First-principles data

At the HSE06 on r2SCAN+rVV10 geometries level, a slab model of the tetragonal Hf0.5Zr0.5O2 (110) surface (P42/nmc, free-standing, 6 cation layers) (indexing cell: 3.6 × 3.6 × 5.2 Å, cation order: alternating Hf/Zr planes, H2O coverage: 3 per 26 Å² cell on each face) (remark: not checked against measurements; some molecules are loosely bound and turn easily; sensitive to the arrangement of H) shows an absolute vacuum-level difference between the two surfaces of 0.32 eV and a Δ(E_vac − E_VBM) relative to the bare film (bulk VBM, mean of the two faces) of -1.97 eV.

At the LDA on r2SCAN+rVV10 geometries level, a vacuum-separated HfO2 (111) slab containing 5 cation layers and constructed from the monoclinic structure (space group P21/c) (adsorbate density 4 HF/49 Å² on each face) (remark: not checked against measurements; sensitive to the arrangement of H) shows an absolute vacuum-level difference between the two surfaces of 0.00 eV.